Computed values

compound  symmetry  case  lab value  functional  remark  result
eta-AuSn4  Ccce  -0.8% biaxial strain in the (001) plane  -  MACE-MPA-0 (machine-learned potential)  without LO-TO splitting  highest zone-center phonon frequency 124 cm-1
Cd2Sn2SSe2Te  Pmm2  on the lattice of Sn2Pb2SSe2Te  -  r2SCAN  without LO-TO splitting  highest zone-center phonon frequency 205 cm-1
In2S2Te  I41md  -  -  PBEsol  -  static dielectric constant 9.0
Sn2Ge3S2Se3  R3m  at 1 GPa  -  r2SCAN  -  lowest optical phonon at the zone centre (negative if imaginary) 36.65 cm⁻¹
TaRuZnNi  Pmmm  -  -  BEEF-vdW  -  volume 14.2 Å³/atom
Al3P2As  I-4m2  -  -  r2SCAN  -  volume 21.2 Å³/atom
NaAlS2  P-3m1  -  -  WC  without LO-TO splitting  highest zone-center phonon frequency 455 cm-1
TaNb2SiC4  P3m1  at 4.5 GPa  -  PBEsol  -  density of states within about 0.2 eV of the Fermi level 0.446 states/eV per atom
strontium dialuminate (SrAl4O7)  C2/c  +1% biaxial strain in the (001) plane  unstrained SrAl4O7 (C2/c): refractive index = 1.614 (at 589 nm, least principal value)  PBEsol  -  lowest optical phonon at the zone centre (negative if imaginary) 99.39 cm⁻¹; mean electronic relative permittivity 2.836; long-wavelength refractive index (mean over directions) 1.684
CaPd2GeSi  I4mm  -  -  LDA  -  formation energy -0.83 eV/atom
Sr2Fe2OS2Cl2  I4/mmm  -  -  MACE-MPA-0 (machine-learned potential)  -  shear modulus (Hill average) 15.18 GPa; Young's modulus (Hill average) 41.66 GPa; elastic constant C11 71.66 GPa; elastic constant C12 56.49 GPa; elastic constant C13 35.97 GPa; elastic constant C33 89.93 GPa
BaSr2GaO  P4/mmm  -  -  r2SCAN  -  volume 28.5 Å³/atom